{"formula": "GeSi2N4", "sg": "P21/m", "case": "+2% uniaxial strain along [010], other dimensions held", "xc": "PET-OMat-S (machine-learned potential)", "strain energy [meV per atom]": 6.521, "uniaxial stress σ (positive in tension) [GPa]": 8.942}
{"formula": "zincblende cadmium sulfide", "case": "biaxially strained by +1.5% in the (111) plane", "experiment": "unstrained CdS (cubic, F-43m): band gap = 2.5 eV (298 K)", "xc": "HSE06@PBE", "calculated band gap [eV]": 1.78}
{"formula": "TaVN2", "sg": "Pmm2, no. 25", "xc": "r²SCAN", "mean atomic volume [Å3/atom]": 9.8}
{"formula": "Sn3Si4C5Ge2", "sg": "Cm, no. 8", "xc": "PW91", "remark": "doubtful: it includes the strain energy of another functional's geometry", "E_form [eV per atom]": 0.43}